C6H4N4O3Zn (P2_1/c, #14), V_H defect, site 4e at 0.47 0.63 0.23 by r2SCAN+rVV10 with HSE06 band edges (remark: further charges may be stable) => (0/+) charge transition level above the VBM 2.35 eV, (0/+) charge transition level below the CBM 1.87 eV, (−/0) charge transition level above the VBM 2.71 eV, (−/0) charge transition level below the CBM 1.52 eV
Au3K3Sb2 (#166), Tb substituting for Au, in the growth that favours it most by r2SCAN+rVV10 with HSE06 band edges => formation energy E_f of the defect with charge +2 for a Fermi level at the top of the valence band 1.19 eV, formation energy E_f of the defect with charge +1 for a Fermi level at the top of the valence band 1.72 eV, formation energy E_f of the defect with charge 0 for a Fermi level at the top of the valence band 2.89 eV, formation energy E_f of the defect with charge -1 for a Fermi level at the top of the valence band 4.55 eV, formation energy E_f of the defect with charge -2 for a Fermi level at the top of the valence band 6.53 eV
NaHf2(AsO4)3 (R-3c, #167), N_O defect, site 36f at 0.01 0.19 0.19, in the growth that favours it most by r2SCAN with HSE06 band edges => formation energy E_f of the defect with charge +1 for a Fermi level at the top of the valence band 2.40 eV, formation energy E_f of the defect with charge 0 for a Fermi level at the top of the valence band 3.96 eV, formation energy E_f of the defect with charge -1 for a Fermi level at the top of the valence band 6.59 eV
Zr2N2Se(10-12) surface (P6_3/mmc, #194), outermost layer Zr, subsurface N, from the bulk band edges by r²SCAN => ionization potential 4.08 eV